Calculated properties

DFT-r2SCAN gives TiMoC2 (space group P63/mmc) a volume of 10 Å³/atom.
DFT-r2SCAN gives PbTh2O2 (space group P-3m1, #164) a shear modulus of 35 GPa and a Young's modulus of 96 GPa.